Computed values

Formula, System, Functional, Remark, Initial-state O 1s binding-energy shift (relative to its element's mean in the defect-free film) [eV], Initial-state O 1s binding-energy shift (relative to the same atom without the defect) [eV]
amorphous InGaZnO4 of low density (4.75 g/cm³), "O atom (bonded to 2 In, 1 Ga and 1 Zn; 2.79 Å from the defect) at an O vacancy holding one H (charge +1; as H on metal; the missing O was bonded to 2 In, 1 Ga and 1 Zn; nearest metals Ga at 2.0 Å, In at 2.0 Å, In at 2.5 Å, Zn at 2.8 Å and Zn at 3.5 Å)", DFT-r2SCAN, "not checked against measurements; a learned potential made the glass; without the cell's charged background, about 0.2 eV higher per unit of positive charge; with the core hole its sign may differ", 0.71, 0.07